First-principles data

compound & symmetry & system & functional & remark & result & observed \\
\hline
C14H12F4I2N2 & P21/c & - & rVV10 & doubtful: two programs disagree under rVV10 & orientationally averaged effective hole mass (harmonic average) 3.173 m₀ & - \\
Pb2Li2STeF2 & P4mm & - & HSE06 & - & onset of the high-absorption region (α ≥ 10/μm) 3.403 eV; optical reflectivity at a wavelength of 589 nm 21.69 %; refractive index at a wavelength of 589 nm 2.744; extinction coefficient at 589 nm 0.004; refractive index at a wavelength of 193 nm 1.791; extinction coefficient at 193 nm 1.987 & - \\
Mg3Y4Co2 & P2/m & - & SevenNet-0 (machine-learned potential) & - & bulk modulus K 49 GPa & - \\
C8H12S4 & P-1 & at 1.5 GPa & mBEEF & doubtful & me* 2.16 m₀ & - \\
BWO & C2/m & under uniaxial strain of -4.5% in the [010] direction, other dimensions fixed & AK13 & doubtful & orientationally averaged effective hole mass (harmonic average) 2.828 m₀ & - \\
Si5C & P2/m & -0.75% isotropic strain within the (001) plane & PBEsol & - & volume per atom 16.1 Å³ per atom & - \\
HfRh4In2Si & P4/mmm & -2% isotropic strain within the (001) plane & r2SCAN+SOC & - & volume per atom 15.4 Å³ per atom & - \\
HfMnRhGe & F-43m & - & HSE06 & - & bulk modulus K 206 GPa & - \\
MoMnIrGe & F-43m & - & r2SCAN & doubtful & near-Fermi-level density of states (DOS, window half-width ≈ 0.2 eV) 0.314 states/eV per atom; average Fermi velocity 3.214 10⁵ m/s; electron spin polarization in an energy window around EF 80.20 %; G_Hill 96.93 GPa; E_VRH 252.6 GPa; C11 317.4 GPa & - \\
Cd5SSeTe3 & R3m & - & r2SCAN & - & volume per atom 31.9 Å³ per atom & - \\
ZrTaSe4 & C2/m & - & rev-vdW-DF2 & - & near-Fermi-level density of states (DOS, window half-width ≈ 0.2 eV) 0.376 states/eV per atom & - \\
2H-zinc(II) selenide & - & under uniaxial strain of +3% in the [11-20] direction, other dimensions fixed & HSE06 & - & me* 0.13 m₀ & unstrained ZnSe (F-43m): electron mass = 0.14 m_e (298 K) \\
Ni2PtAl3 & P3m1 & +1% isotropic strain within the (10-10) plane & r2SCAN & - & near-Fermi-level density of states (DOS, window half-width ≈ 0.2 eV) 0.467 states/eV per atom; strain energy 2.041 meV per atom; mean in-plane stress (negative in compression) 2.552 GPa & - \\
SrCaAu2Ga2 & P-3m1 & uniaxial strain ε = -3% along [0001] & rSCAN & doubtful: the k-mesh, or the interpolation on it, may be too coarse & near-Fermi-level density of states (DOS, window half-width ≈ 0.2 eV) 0.520 states/eV per atom & - \\
face-centered cubic argon & - & +1.6% isotropic strain within the (111) plane & rVV10 & - & me* 0.54 m₀ & unstrained Ar (solid, Fm-3m): electron mass = 0.5 m_e (from Wannier series of Xe impurity, impurity exciton spectra) \\
CaY2O4 & Fd-3m & - & r2SCAN-L & - & calculated Eg 4.44 eV & - \\
BaTiO3 & Amm2 & +1.8% shear strain between [001] and [010] & HSE06 & - & calculated lowest direct band-gap energy E_dir 4.308 eV; strain energy 0.181 meV per atom; τ_shear 0.236 GPa & unstrained BaTiO3 (tetragonal, P4mm): smallest direct gap = 3.05 eV (single crystal, 298 K, from k^2 extrapolation, optical absorption edge) \\
full-Heusler TiCo2Ga & - & - & r2SCAN & - & near-Fermi-level density of states (DOS, window half-width ≈ 0.2 eV) 0.336 states/eV per atom; average Fermi velocity 4.188 10⁵ m/s; electron spin polarization in an energy window around EF 78.73 %; G_Hill 100.7 GPa; E_VRH 256.5 GPa; C11 283.2 GPa & - \\
C6H6INO & P21 & at 1.5 GPa & rVV10 & - & orientationally averaged effective hole mass (harmonic average) 1.315 m₀ & - \\
ZnRh7 & Fm-3m & - & HSE06 & - & calculated Eg 0.00 eV & - \\
V3InN & Pm-3m & - & PBEsol & - & volume per atom 12.6 Å³ per atom & - \\
C3H6CrN2O6 & P21/m & at 1 GPa & r2SCAN+rVV10 & doubtful: two programs disagree under rVV10 & shortest Cr nearest-neighbour distance 1.561 Å; maximum first-shell bond length around chromium 1.561 Å & - \\
LiZrIrSn & F-43m & - & mTASK & - & me* 0.49 m₀ & - \\
Pt3AgAu & Cm & Cm order & r2SCAN & - & volume per atom 16.0 Å³ per atom & - \\